Computed values

monoclinic HfO2 [P21/c], Nb on Hf's site next to Sc on Hf's site, charge +1, spin 1/2, about C1 symmetry, nucleus: Hf with 7 O at 2.03 to 2.23 Å, 2.15 Å from the atom with the most spin | r2SCAN on HSE06 geometries | ∫(ρ↑ − ρ↓) dV over the atom's Voronoi cell: -0.013 electrons
4H-SiC, Cd substitutional on Si (Cd_Si), 4H polytype, charge +1, spin 3/2, on the hexagonal site of Si, about C3v symmetry, nucleus: Cd with 4 C at 2.17 to 2.18 Å, part of the defect, 2.17 Å from the atom with the most spin | DD-PBE0 on HSE06 geometries | ∫(ρ↑ − ρ↓) dV over the atom's Voronoi cell: 0.226 electrons
A-type La2O3, Hf–Hf defect pair (Hf_La–Hf_La), charge -1, spin 1/2, about C1 symmetry, nucleus: La with 7 O at 2.29 to 2.66 Å, 6.62 Å from the atom with the most spin | r2SCAN on HSE06 geometries (remark: this charge is never the stable one; the cell is far too small for this state) | ∫(ρ↑ − ρ↓) dV over the atom's Voronoi cell: 0.005 electrons
zinc-blende GaAs, Pt substitutional on Ga (Pt_Ga), charge -2, spin 1/2, about Cs symmetry, nucleus: Ga with 4 As at 2.42 to 2.47 Å, 3.89 Å from the atom with the most spin | DD-PBE0 on HSE06 geometries | ∫(ρ↑ − ρ↓) dV over the atom's Voronoi cell: 0.019 electrons
low quartz (SiO2), Li–N defect pair (Li_i–N_O), charge +1, spin 1/2, about C1 symmetry, nucleus: Si with 3 O at 1.59 to 1.64 Å, 1 N at 1.72 Å and 1 Li at 2.58 Å, 1.72 Å from the atom with the most spin | DD-PBE0 on HSE06 geometries | ∫(ρ↑ − ρ↓) dV over the atom's Voronoi cell: 0.006 electrons
w-AlN, Ni substitutional on Al (Ni_Al), charge +1, spin 1, about C3v symmetry, nucleus: Ni with 4 N at 1.89 to 1.93 Å, part of the defect and with the most spin | DD-PBE0 on HSE06 geometries (remark: may be spin-contaminated) | ∫(ρ↑ − ρ↓) dV over the atom's Voronoi cell: 1.617 electrons
β-Si3N4 [P63/m], interstitial Ir, charge +2, spin 1/2, about Ci symmetry, nucleus: Si with 4 N at 1.71 to 1.78 Å, 2.8 Å from the atom with the most spin, mean of 2 alike | DD-PBE0 on HSE06 geometries | ∫(ρ↑ − ρ↓) dV over the atom's Voronoi cell: -0.001 electrons
cubic InP [F-43m], Pt substitutional on In (Pt_In), charge +1, spin 1, about Cs symmetry, nucleus: In with 4 P at 2.55 to 2.59 Å, 4.18 Å from the atom with the most spin, mean of 2 alike | DD-PBE0 on HSE06 geometries (remark: the ground state is unsure) | ∫(ρ↑ − ρ↓) dV over the atom's Voronoi cell: 0.023 electrons
zircon-type HfSiO4, vacancy–Ti defect pair (V_Hf–Ti_Hf), charge -1, spin 1/2, about C1 symmetry, nucleus: Hf with 8 O at 1.97 to 2.36 Å, 2.36 Å from the atom with the most spin | r2SCAN on HSE06 geometries (remark: this charge is never the stable one) | ∫(ρ↑ − ρ↓) dV over the atom's Voronoi cell: -0.008 electrons
C [Fd-3m], Sn–Mg defect pair (Sn_C–Mg_C), charge +2, spin 1, about C3v symmetry, nucleus: C with 4 C at 1.52 to 1.55 Å, 2.37 Å from the atom with the most spin, mean of 6 alike | r2SCAN on HSE06 geometries (remark: probably depends on the cell's size) | ∫(ρ↑ − ρ↓) dV over the atom's Voronoi cell: 0.023 electrons
zinc-blende SiGe [F-43m], vacancy–Sn defect pair (V_Si–Sn_Ge), an ordered alloy, charge 0, spin 1, about C3v symmetry, nucleus: Si with 3 Ge at 2.39 to 2.44 Å and 1 Sn at 2.70 Å, 4.31 Å from the atom with the most spin, mean of 3 alike | DD-PBE0 on HSE06 geometries (remark: the ground state is unsure; probably depends on the cell's size) | ∫(ρ↑ − ρ↓) dV over the atom's Voronoi cell: 0.062 electrons
zinc-blende GaP, H–Cd defect pair (H_i–Cd_Ga), charge -1, spin 1/2, about C3v symmetry, nucleus: Ga with 4 P at 2.33 to 2.37 Å, 7.75 Å from the atom with the most spin, mean of 3 alike | r2SCAN on HSE06 geometries (remark: this charge is never the stable one) | ∫(ρ↑ − ρ↓) dV over the atom's Voronoi cell: 0.009 electrons
h-BN [P6_3/mmc], Mg–C defect pair (Mg_B–C_B), at the measured lattice, charge -1, spin 1/2, about C1 symmetry, nucleus: C with 3 N at 1.33 to 1.43 Å, part of the defect and with the most spin | r2SCAN on HSE06 geometries (remark: this charge is never the stable one) | ∫(ρ↑ − ρ↓) dV over the atom's Voronoi cell: 0.454 electrons
rutile SnO2 [P42/mnm], N on O's site next to N on O's site, charge +2, spin 1, about C1 symmetry, nucleus: Sn with 5 O at 2.01 to 2.06 Å and 1 N at 2.34 Å, 2.34 Å from the atom with the most spin | DD-PBE0 on HSE06 geometries | ∫(ρ↑ − ρ↓) dV over the atom's Voronoi cell: 0.033 electrons
diamond cubic Si, Cl–Se defect pair (Cl_i–Se_Si), charge 0, spin 1/2, about Cs symmetry, nucleus: Si with 4 Si at 2.36 to 2.37 Å, 5.84 Å from the atom with the most spin, mean of 2 alike | PBEsol on HSE06 geometries (remark: probably depends on the cell's size; sensitive to the k-mesh) | ∫(ρ↑ − ρ↓) dV over the atom's Voronoi cell: 0.005 electrons
sinoite (Si2N2O), Mn substitutional on Si (Mn_Si), charge 0, spin 3/2, about C1 symmetry, nucleus: Mn with 1 O at 1.77 Å and 3 N at 1.81 to 1.84 Å, part of the defect and with the most spin | r2SCAN on HSE06 geometries | ∫(ρ↑ − ρ↓) dV over the atom's Voronoi cell: 2.695 electrons
α-Al2O3 [R-3c], La–Ca defect pair (La_Al–Ca_Al), charge 0, spin 1/2, about C1 symmetry, nucleus: La with 10 O at 2.14 to 2.99 Å, part of the defect, 4.09 Å from the atom with the most spin | DD-PBE0 on HSE06 geometries | ∫(ρ↑ − ρ↓) dV over the atom's Voronoi cell: 0.030 electrons
diamond-cubic Ge, substitutional Cd (Cd_Ge), at the measured lattice, charge 0, spin 1, about C3v symmetry, nucleus: Cd with 4 Ge at 2.51 to 2.57 Å, part of the defect, 2.57 Å from the atom with the most spin | r2SCAN on HSE06 geometries (remark: probably depends on the cell's size; sensitive to the k-mesh) | ∫(ρ↑ − ρ↓) dV over the atom's Voronoi cell: 0.141 electrons
HfZrO4 [Pc], F on O's site next to Y on Hf's site, polar orthorhombic phase, Hf and Zr in alternate (001) planes, charge +1, spin 1/2, on the O site with 2 Hf and 1 Zr at a mean 2.11 Å, about C1 symmetry, nucleus: Zr with 7 O at 2.09 to 2.26 Å, 2.12 Å from the atom with the most spin | r2SCAN on HSE06 geometries (remark: a lower, rearranged state exists) | ∫(ρ↑ − ρ↓) dV over the atom's Voronoi cell: -0.010 electrons
rutile GeO2, vacancy–Si defect pair (V_Ge–Si_Ge), charge -3, spin 1/2, about C1 symmetry, nucleus: Si with 6 O at 1.76 to 1.81 Å, part of the defect, 1.8 Å from the atom with the most spin | DFT-HSE06 | ∫(ρ↑ − ρ↓) dV over the atom's Voronoi cell: -0.010 electrons | s contribution to the site's PAW-sphere spin magnetisation: -0.003 electrons | Np↑ − Np↓ in the atom's PAW sphere: -0.006 electrons | d contribution to the site's PAW-sphere spin magnetisation: -0.003 electrons
rutile TiO2 [P42/mnm], Al on Ti's site next to F on O's site, charge -1, spin 1/2, about C1 symmetry, nucleus: F with 1 Al at 1.91 Å and 2 Ti at 2.18 to 2.20 Å, part of the defect, 4.44 Å from the atom with the most spin | PBEsol on HSE06 geometries | ∫(ρ↑ − ρ↓) dV over the atom's Voronoi cell: 0.000 electrons
β-Ga2O3, Hf–Ca defect pair (Hf_Ga–Ca_Ga), charge +1, spin 1/2, on the Ga site with 6 O at a mean 2.00 Å and the Ga site with 6 O at a mean 2.00 Å, about C1 symmetry, nucleus: Hf with 6 O at 1.96 to 2.16 Å, part of the defect, 5.16 Å from the atom with the most spin | DD-PBE0 on HSE06 geometries | ∫(ρ↑ − ρ↓) dV over the atom's Voronoi cell: 0.000 electrons
m-ZrO2, Cl–C defect pair (Cl_O–C_O), charge -2, spin 1/2, on the O site with 4 Zr at a mean 2.21 Å and the O site with 3 Zr at a mean 2.09 Å, about C1 symmetry, nucleus: Zr with 6 O at 2.11 to 2.28 Å and 1 Cl at 2.41 Å, with the most spin | DD-PBE0 on HSE06 geometries | ∫(ρ↑ − ρ↓) dV over the atom's Voronoi cell: 0.376 electrons
cubic Y2O3 [Ia-3], Hf–F defect pair (Hf_Y–F_O), charge -1, spin 1/2, on the Y site with 6 O at a mean 2.28 Å, about C1 symmetry, nucleus: F with 3 Y at 2.26 to 2.38 Å, part of the defect, 2.32 Å from the atom with the most spin | DFT-HSE06 | ∫(ρ↑ − ρ↓) dV over the atom's Voronoi cell: 0.004 electrons | Np↑ − Np↓ in the atom's PAW sphere: 0.001 electrons